a-Ga-Zn-O (cation ratio Ga:Zn = 1:5), Zn atom (bonded to 4 O at 1.92 to 2.06 Å), defect-free, quenched sample 3 | r²SCAN (remark: such values missed their lab check; a learned potential made the glass) | ⁶⁷Zn quadrupole coupling C_Q (eQV_zz/h) -21.6 MHz | EFG tensor asymmetry 0.49
NbN (niobium nitride) (#187), iron diffusion via vacancies, on N's site, paired with a vacancy of N, rich limits set by the pure elements or spontaneous vacancies, ignoring other compounds | r²SCAN (remark: this method missed its lab check; diffusion in real samples may be far faster) | diffusion activation energy at the equilibrium vacancy concentration under Nb-rich conditions 3.49 eV | diffusion activation energy at the equilibrium vacancy concentration under N-rich conditions 6.15 eV
CdSe (cadmium selenide) (#186), Se vacancy at the I2 stacking fault on (0001), charge 0 | PBEsol on rescaled r2SCAN geometries (VASP) (remark: not checked against measurements) | E_seg at the site nearest the fault plane, negative for binding 0.028 eV | segregation energy at the lowest-energy site near the fault (negative = bound) -0.006 eV
thermal TiBr4/SiCl4/H2 ALD of TiSi2 on C54-TiSi2(131) with Si/Ti termination (a < b < c setting), doses: 10 Pa for 2 s then 100 Pa for 10 s then 100 Pa for 10 s, with 5 s purges | a mean-field microkinetic model on r2SCAN+rVV10//rev-vdW-DF2 (worse than guessing on published processes) (remark: this model missed its lab check; some by-products' volatility is assumed; no growth of TiSi2; that may be false, as this functional puts deposition too far uphill) | net Si atom uptake per ALD cycle at 100 °C 0.00 atoms/nm² | net Ti atom uptake per ALD cycle at 100 °C 0.00 atoms/nm² | net Si atom uptake per ALD cycle at 200 °C 0.00 atoms/nm² | net Ti atom uptake per ALD cycle at 200 °C 0.00 atoms/nm²
bare (10-10) face of beta-Si3N4, N atom (in C6H17HfN3; bonded to 2 C and Hf, and to Si of the surface) of reacted Hf(NMe2)4 (split into C6H17HfN3 (on N and Si), H (on N) and C2H6N (on Si)), coverage 0.76 per nm² | HSE06 ΔSCF on r2SCAN+rVV10 geometries (remark: not checked against measurements; other products may be lower) | N 1s ΔBE (ref.: N bound to 2 C and 1 Hf in gaseous Hf[N(CH3)2]4) 2.90 eV
Si0.5Ge0.5(100)-(2×1) with one Cl per dimer atom, etch step (*Si)GeCl3 + Cl(g) → *Si• + GeCl4(g) (Cl• breaking the last Ge-Si back bond, from the Ge side; once the site has reacted with 2 Cl2), at a site where one Ge atom starts bonded to Cl at 2.17, Cl at 2.18, Cl at 2.19, Si at 2.53 Å, 1.22 nm² cell | HSE06-D3(BJ)//r2SCAN+rVV10 (remark: this method missed its lab check on barriers; a lower path may exist; includes the strain of a crowded layer; one random arrangement of the alloy; semilocal DFT tends to lower or remove radicals' barriers; without the halogen atom's spin-orbit coupling) | ETS relative to the separated reactants 0.28 eV
non-crystalline ZnSnO3, reaction Zn-O + H2O → Zn-OH + H-O of one molecule with one Zn-O bond, at one 1.98 Å bond picked for a low product, with the attacked Zn bonded to 5 O, and the leaving O to 2 Zn and 2 Sn at angles of 94°, 102° and 108° to the bond | r2SCAN+rVV10 (remark: this method missed its lab check on reaction energies; a learned potential made the glass; other bonds change too; the search is unsure in glasses with a metal; the attacked bond doesn't fully break) | change in Gibbs free energy on reaction at 1 bar per gaseous species and 25 °C 0.11 eV | change in Gibbs free energy on reaction at 1 bar per gaseous species and 400 °C 0.78 eV | change in Gibbs free energy on reaction at 1 bar per gaseous species and 900 °C 1.63 eV
the reaction Ir(EtCp)(chd)* + H* → Ir(chd)* + EtCpH* on Ir(100), EtCpH: 1-ethylcyclopentadiene, chd: 1,3-cyclohexadiene | RPBE//rev-vdW-DF2 (remark: this method puts whole depositions too far uphill; an adsorbed state has a lower form, perhaps behind a barrier) | energy of reaction with all species adsorbed separately -2.70 eV
bare Cu(111), band of the C-O stretch of CO bonded to three Cu (one mode per cell) at the reacting site after the step Mo(CO)6 → Mo(CO)5* + CO*, 0.9 nm² cell | r2SCAN+rVV10 (remark: such values missed their lab check in r2SCAN+rVV10; the product may have lower forms) | harmonic vibrational frequency 1886 cm-1
w-aluminum nitride, Ca_{Al}–S_{N}, charge +1, spin 1/2, about Cs symmetry | r2SCAN on HSE06 geometries | total net spin on aluminum atoms -0.01 electrons | total net spin on calcium atoms 0.04 electrons | total net spin on nitrogen atoms 0.96 electrons | total net spin on sulfur atoms 0.00 electrons
aqueous conversion of [La(C6H6O7)(H2O)7]⁺ (capped square antiprismatic, singlet, ligand bound by 2 carboxyl O, protonated at alcohol O and carboxyl O) to [La(C6H6O7)(H2O)5]⁺ (dodecahedral, singlet, ligand bound by 1 alcohol OH and 2 carboxyl O, protonated at carboxyl O and coordinated alcohol O), balanced by liquid water; ligand, in any protonation state: citrate | LC-ωPBE-D3(BJ)/SMD//B3LYP-D4 with no outer waters (remark: not checked against measurements) | standard Gibbs energy change (ΔG°, 25 °C) -29.5 kJ mol⁻¹
oxygen vacancy with incorporated nitrogen near the interface of amorphous SiO2 on amorphous InGaZnO4, model 2, 0.5 Å into the amorphous SiO2 from interface 2 | TASK (remark: one site in one model; shallow levels aren't counted; includes a wider rearrangement of the stack) | energetically favored charge state with the Fermi level at the top of the valence band of amorphous InGaZnO4 4 e
Y at the coincidence interface of Cu(111) with N-terminated TiN(111), one solute atom per 0.66 nm², matched at 4:3 surface cells, rotated by 30°, TiN strained by -2.4% and -2.4% | r²SCAN (remark: this method missed its lab check; an idealized interface, with no sites tried inside the TiN; may depend strongly on the coverage; the two sides sheared, so it depends on the coverage) | change in Griffith work of interfacial separation per solute atom (Rice-Wang, negative if embrittling), solute on the copper fracture surface 0.63 eV | work of separation with solute minus that without, per area (solute on the Cu side of the fracture) 0.15 J/m^2
gaseous Pt(OH)(acac), name: (acetylacetonato)(hydroxo)platinum | G0W0@ωB97X-D3(BJ)//ωB97X-D3(BJ) (remark: not checked against measurements) | binding energy of the occupied level numbered 25 from the HOMO, degenerate sets counted once 29.1 eV | binding energy of the occupied level numbered 26 from the HOMO, degenerate sets counted once 32.3 eV
a-In-Si-O (In:Si = 5:1) containing an H_i defect | HISS (remark: a learned potential made the glass; not checked against measurements) | sample-to-sample standard deviation of the transition level ε(+1/-1) between the lowest-energy sites of the respective charge states, with only the hydride counted at q = -1 0.14 eV
Cu_i in amorphous TaC, relaxed from the largest voids, mean over sites | r²SCAN (remark: this method missed its lab check; a learned potential made the glass; other atoms move most in some hops; an estimate, as the glass settled further at some sites; the glass settled further at some sites; single hops understate the barrier to diffusion) | E_sol at the TS of the minimum-barrier hop (vs. bulk Cu) 1.28 eV